Computed values

ScAl7N8 (space group Cm), interstitial Ni, an ordered alloy
functional: r2SCAN
remark: a lower state may be missing
no. of unpaired e⁻ (charge +3): 1
no. of unpaired e⁻ (charge +2): 2
no. of unpaired e⁻ (charge +1): 1
no. of unpaired e⁻ (charge 0): 0.0
no. of unpaired e⁻ (charge -1): 1
no. of unpaired e⁻ (charge -2): 0.0

amorphous In-Ga-Zn oxide (In:Ga:Zn = 5:1:6), O atom (bonded to 4 Zn; 3.49 Å from the defect) at an O vacancy (charge +2; the missing O was bonded to 2 In and 2 Zn; nearest metals Zn at 2.0 Å, Zn at 2.4 Å, In at 2.4 Å, In at 2.7 Å and Zn at 3.0 Å)
functional: r2SCAN
remark: such values missed their lab check; a learned potential made the glass
¹⁷O quadrupole coupling constant (C_Q): -3.53 MHz
electric-field-gradient (EFG) asymmetry η: 0.48

ilmenite polymorph of BaSnO3, cell relaxed at zero pressure
functional: HSE06 on r²SCAN+rVV10 geometries
remark: not checked against measurements; the ilmenite-type cell's phonons weren't tested
energy relative to perovskite: 448.6 meV per formula unit

sinoite (disilicon dinitride oxide), C substitutional on N (CN), charge 0, C1 symmetry, atom: the defect's C, with 3 Si as neighbours
functional: r2SCAN
on-site force constant along the stiffest axis (all other atoms fixed): 37.8 eV/Å²
intermediate principal value of the onsite force-constant tensor Φii (all other atoms clamped): 36.2 eV/Å²
lowest eigenvalue of the single-atom Hessian (all other atoms frozen): 8.43 eV/Å²

MgO (magnesium oxide), B substitutional on Mg (BMg), minimum-energy configuration at every charge state
functional: HSE06
remark: not checked against measurements
relaxation volume (charge state +1, electron reservoir at the VBM): 3.5 Å^3
charge-state +1 relaxation volume, Fermi level pinned to the conduction band edge: 13.8 Å^3
linear strain dependence of the formation energy under in-plane biaxial tension on (001), defect charge +1, Fermi level pinned at the valence band edge: -49 meV/%
strain sensitivity of the defect formation energy under [110] uniaxial tensile stress, signed minimum over orientations (q = +1, Fermi level at VBM): -45 meV/%
formation energy change per unit tensile strain under [110] uniaxial stress, highest value over orientations, q = +1, EF at the valence band maximum: -2 meV/%

La,Ta-codoped polar orthorhombic Hf0.5Zr0.5O2 (Pca2₁) with 12.5% La and 12.5% Ta on the cation sites, σ = 0, Hf12Zr12La4Ta4O64 SQS (one configuration), monodomain, direction 1 = longest axis, direction 3 = +P defined from the fluorite structure
functional: r²SCAN+rVV10
remark: not checked against measurements; the polar phase is strongly distorted
thin-film piezoelectric coefficient d33,f along c, substrate-clamped: -11.05 pm/V

brookite TiO2 alloyed with Ce on the Ti sublattice (2 Ce per 8 formula units), one SQS supercell, lattice and ions fully relaxed
functional: LDA
remark: the same calculation in r2SCAN+rVV10 missed its lab check; the rutile cell is partly reconstructed; these methods wrongly put other TiO2 phases below rutile; the brookite cell's phonons weren't tested
relative energy (rutile = 0): -31.8 meV per formula unit

Al3Ta (tantalum trialuminide) (space group I4/mmm), Al interstitial (Al_i), tetragonal D0_22-ordered, space group I4/mmm (No. 139)
functional: r²SCAN + transition-state theory with r²SCAN vibrations
remark: this method missed its lab check on diffusion in compounds
log10 D_defect (cm²/s) at 300 °C, in-plane (⊥ c): -12.6

AlN (aluminum nitride), Ge substitutional on N (GeN), μ_tot(q = 0) = 1 μB, μ_tot(q = -1) = 0 μB
functional: DD-r²SCAN
remark: such values missed their lab check
emission linewidth at 0 K for electron capture by the 0 charge state: 0.50 eV
PL band width W(0 K) for hole capture by the -1 state: 0.49 eV

wurtzite AlN with In on 4.17% of the cation sites and La on 4.17% of the cation sites, stress-free, one quasi-random Al44In2La2N48 cell
functional: HSE06
remark: not checked against measurements
a: 3.160 Å
cell parameter c: 5.053 Å

the gas-phase silylation RuCp2 + SiH4 → Ru(SiH3)Cp + CpH
functional: ωB97X-D3(BJ)
newly formed Ru–Si bond distance in product 1: 2.40 Å
MBO(Ru–Si) for the new bond in the first product: 0.94
net atomic charge of Ru in the first product by Hirshfeld partitioning: 0.32 e
newly formed H–C bond distance in product 2: 1.11 Å
H-C Mayer BO (bond formed, product 2): 0.92

a free-standing (-111) film of 3 cation layers cut from monoclinic (P21/c) ZrO2, with 4 H2O taken up on each face per 44 Å² cell
functional: r²SCAN+rVV10
remark: not checked against measurements; some molecules are loosely bound and turn easily; sensitive to the arrangement of H
mean nearest-neighbor cation–anion distance in cation layer 1 from the face with higher E_vac: 2.151 Å
mean nearest-neighbor cation–anion distance in cation layer 2 from the face with higher E_vac: 2.143 Å
mean nearest-neighbor cation–anion distance in cation layer 3 from the face with higher E_vac: 2.152 Å

AlMe3 adsorbed on dried amorphous SiO2, with strained, exposed Si and 1.4 free OH per nm², coverage 0.69 per nm², intact
functional: r²SCAN+rVV10
remark: this method missed its lab check; partly dissociated, with a bond stretched by over 18%; one small patch, and a learned potential made the glass; the surface is metastable, as it has a lower form; at best metastable, as a reacted form is lower in r2SCAN+rVV10
Ead with ½ E(Al2Me6) as the gas-phase reference: -0.97 eV

gas-phase dissociative electron attachment e⁻ + MoCp2Cl2 → MoCp2Cl⁻ + Cl
functional: PBE0-D3(BJ)//ωB97X-D3(BJ)
remark: not checked against measurements
thermochemical threshold Eth(0 K): 1.84 eV

F2 on fluorinated monoclinic HfO2(001) with F_br at 7.6 nm⁻², coverage 0.95 per nm², reacted: split into 2 × F (on Hf), 1 F-F bond opened
functional: HSE06-D3//r²SCAN+rVV10
remark: not checked against measurements; one of several forms of this termination; the surface is metastable, as it has a lower form; other products may be lower
ΔE_ads, reactive, from the gas phase (exothermic < 0): -3.11 eV

Ca5Au3 (space group I4/mcm), r2SCAN-optimized geometry
functional: PBEsol + Boltzmann transport with a constant mean free path
remark: not checked against measurements
[ρ(B) − ρ(0)]/ρ(0) (orbital, B ⊥ J, mean of three axes, Bλ = 100 T nm): 6.4 %
[ρ(B) − ρ(0)]/ρ(0) (orbital, B ⊥ J, mean of three axes, Bλ = 1000 T nm): 110 %
three-axis-averaged longitudinal orbital magnetoresistance at Bλ = 100 T·nm: 3.3 %
three-axis-averaged longitudinal orbital magnetoresistance at Bλ = 1000 T·nm: 38 %

gaseous LaCp3(py), py: pyridine
functional: PBE0-D3(BJ)
permanent electric dipole moment: 6.03 D
HOMO energy level: -5.55 eV
theoretical HOMO–LUMO gap: 3.67 eV
ZPVE: 896.2 kJ mol⁻¹
S°_298: 620 J/(mol K)
harmonic frequency of the strongest IR band: 775 cm-1

sulfur atom replacing aluminum at the Σ3 [1-10](112) symmetric tilt grain boundary in RuAl of CsCl type, one segregated atom for every 0.87 nm² of boundary
functional: r2SCAN
remark: not checked against measurements; the host has moments that may be an artifact
E_seg,min (from a substitutional site in bulk RuAl, negative if bound): -0.25 eV

gadolinium-doped zinc blende Ga0.75Sc0.25N, 12.5 at.% on the cation sublattice, zero stress, one Ga30Sc12Gd6N48 special quasirandom structure (SQS)
functional: HSE06 on r²SCAN+rVV10 geometries
remark: not checked against measurements; 4f levels left out
highest occupied level relative to that of the wurtzite phase, aligned at the anions: -0.05 eV
conduction band edge position relative to the wurtzite conduction band edge, aligned at the anions: -0.17 eV

missing O atom at the (010) 180° domain wall of ferroelectric orthorhombic Hf0.5Zr0.5O2 (space group Pca2₁), DW with tetragonal motif retained and polar layers lined up, [001] layered cation order, net defect charge +2 e, frac. coords (0.25, 0.75, 0.25) in the nonpolar parent, O site (CN 3), 53 Å² of DW per defect
functional: PBEsol on r²SCAN+rVV10 geometries
remark: not checked against measurements; the wall slides freely from some places; the wall is held partway through a step, so it depends on the defects' spacing; uncorrected for its images' field, which can attract the wall
defect binding energy at the domain wall, where positive values favour binding: 0.523 eV

gas-phase reaction MoO2Br2 + H2 → MoO2HBr + HBr
functional: transition-state theory on CCSD(T)//PBE0-D3(BJ)
remark: not checked against measurements
log10 of the reaction frequency per molecule (s⁻¹) in 100 Pa of co-reactant at 200 °C: -12.3
log10 of the reaction frequency per molecule (s⁻¹) in 100 Pa of co-reactant at 300 °C: -9.5
log10 of the reaction frequency per molecule (s⁻¹) in 100 Pa of co-reactant at 400 °C: -7.4

gas-phase dissociation nPrSH → CH3CH2CHSH + H, parent molecule: 1-propanethiol
functional: B2GP-PLYP-D3(BJ)//ωB97X-D3(BJ)
remark: not checked against measurements
bond dissociation energy at 0 K: 3.89 eV

CH2C(O)CHC(CH2)O* on CO-precovered Rh(111), 6.0 CO nm⁻², slab area 1.01 × 10⁻¹⁴ cm² per cell
functional: rev-vdW-DF2
shortest C-Rh distance (adsorbate C, surface Rh): 2.13 Å
shortest O-Rh distance (adsorbate O, surface Rh): 2.05 Å
longest intra-adsorbate C-C bond length: 1.47 Å
maximum C-O bond length within the adsorbate: 1.32 Å

amorphous InGaZnO4 quenched at 3 K/ps, Ga atom (neighbours O at 1.83, 1.84 and 1.88 Å; nearest metal Zn at 2.97 Å; 1.6 Å from the defect) with the most spin in its sphere at an O vacancy (charge +1; the missing O was bonded to 2 Ga and 1 Zn; nearest metals Ga at 1.6 Å, Zn at 1.7 Å, Ga at 2.1 Å, Zn at 3.6 Å and Zn at 3.6 Å)
functional: LAK on r²SCAN geometries
remark: a learned potential made the glass; this form is never the stable one in HSE06
Ns↑ − Ns↓ in the atom's PAW sphere: 0.077 electrons
p spin population ρp inside the atom's PAW sphere: 0.100 electrons
d-orbital spin population in the atom's PAW sphere: 0.008 electrons